FrGaO2 (I-42d), (001) in-plane biaxial strain of -3.6%, no out-of-plane cell relaxation; r2SCAN+D3(BJ)-ATM; lowest optical phonon at the zone centre (negative if imaginary): 35.80 cm⁻¹; mean electronic relative permittivity: 3.596; long-wavelength refractive index (mean over directions): 1.896; birefringence (extraordinary less ordinary index): -0.012